When the (100) surface plane of MgAgAl intermetallic (space group Amm2) (sites: 1) is calculated with RPA, on RPBE's structures, the H adsorption energy (RPA) is 0.01 eV, the CO adsorption energy (RPA) is -0.05 eV and the adsorption energy difference (H minus CO) in the random phase approximation is 0.07 eV.
We ran r2SCANh on Bi3InTe6 (space group R3m) and found that its ΔE_f is -0.30 eV per atom.
We ran r2SCAN, against HSE06's band edges on the hydrogen interstitial in Mg₂SeS (space group P4̄m2) and found that its donor ionization energy is 1.76 eV, its distance of the deepest charge transition level from the closer band edge is 1.76 eV, its acceptor ionization energy ΔE_A from the valence band edge is 2.07 eV and its H⁺ interstitial formation energy at the valence band edge is -0.09 eV.
We ran the study of doping limits (r2SCAN, against HSE06's band edges) on the barium aluminum sulfide BaAl₄S₇ (space group Pmn2₁) and found that its n-type Fermi-level limit below E_C is 1.02 eV, its p-type doping limit above the VBM is 0.31 eV and its larger of the n-type and p-type doping limits is 1.02 eV.
When Mg16Ti7SnO32 (space group C2) is calculated with r2SCANh, the ΔE_f is -3.10 eV per atom.
We ran r2SCAN, against HSE06's band edges on Sb on Ge's site in MgGeAs2 (space group I-42d) and found that its donor ionization energy is 0.28 eV and its distance of the deepest charge transition level from the closer band edge is 0.28 eV.
When Tb2TeS (space group P63/mmc) is calculated with r²SCAN, the volume is 25.0 Å³ per atom.
We ran r²SCAN on Na4Sc3InSi8O24 (space group P2) and found that its K_0 is 111 GPa.
When the bismuth zinc oxide Bi₂ZnO₅ (space group Pbca) is calculated with GLLB-SC, the theoretical ΔE_g (smallest vertical gap minus band gap, GLLB-SC) is 0.00 eV.
When perovskite CaRuO₃ is calculated with r²SCAN, the crystal elongation from the Wulff construction is 1.01, the particle flatness (Wulff model) is 1.02, the weighted surface energy of the Wulff shape is 1.44 J m-2, the energy of formation of a 5 nm nanocrystal is -1.948 eV per atom and the sphericity of the Wulff shape is 0.96.
When La₃Ni₃Zn intermetallic (space group Cmcm) is calculated with r2SCAN+rVV10, the ΔE_f is -0.30 eV per atom.
We ran r2SCAN+rVV10 on PbY5Te4 (space group I4/m) and found that its magnetic moment is 0.00 μB per atom.